| Compound | System | Functional | Remark | Kinetic isotope effect on the reverse rate, hydrogen over deuterium (at 125 °C) | Kinetic isotope effect on the reverse rate, hydrogen over deuterium (at 400 °C) |
|---|---|---|---|---|---|
| SiO2 layer on Si0.5Ge0.5(001) strained to match silicon in-plane | Si dangling bond (backed by two Si and one Ge, a centre of the Pb family) near the interface, 0.9 Å into the Si0.5Ge0.5 from interface 1, total charge 0, reaction: Si-H → bare Si + H in a nearby bond | r2SCAN + harmonic transition-state theory | one path at one site in one model; more than one step, with one saddle converged; the products have a lower arrangement; only H's modes are counted; no tunnelling; the same calculation in HSE06 missed its lab check | 1.9 | 1.6 |
| germanium dangling bond with two Ge neighbors and one O neighbor, near the interface between Ge(001) and HfO2 | 0.4 Å into the Ge from interface 2, the lower (001) face of Ge against HfO2, total charge 0, reaction: among the atoms of Ge-H + HF, a step that breaks Ge-H, O-Hf, Hf-O, O-H and Hf-F and forms Ge-F, Hf-O and H-H | r2SCAN + harmonic transition-state theory | one path at one site in one model; a more direct path may be much lower; an end point may not be fully relaxed; may include a change elsewhere in the stack; more than one step, with one saddle converged; only H's modes are counted; no tunnelling; not checked against measurements | 2.1 | 2.0 |
| Si dangling bond bonded back to two Si atoms and one O atom near the interface between SiO2 and Si(001), model 3 | 0.7 Å into the Si from interface 2, total charge 0, reaction: Si• + H2O → Si-OH + H | r2SCAN + harmonic transition-state theory | one path at one site in one model; the bonds that change differ from those named; the released atom ends up bonded, not free; only one step of a longer route, starting from an intermediate; only H's modes are counted; no tunnelling; not checked against measurements | 2.2 | 1.7 |